Ag3B5O9 (P212121, orthorhombic), temperature: 450 / Boltzmann equation in r²SCAN / average lattice thermal conductivity at 450 K from the Boltzmann transport equation with r2SCAN: 1.19 W/(m K) / smallest eigenvalue of the κL tensor at 450 K (r2SCAN-BTE): 0.84 W/(m K) / ratio of largest to smallest principal lattice thermal conductivity at 450 K from the phonon Boltzmann equation at the r²SCAN level: 1.76 / mean fractional phonon linewidth at T = 450 K from r²SCAN Boltzmann transport calculations: 6.00 % / proportion of κL due to wave-like phonon tunnelling at 450 K (Boltzmann equation, r2SCAN): 72.60 %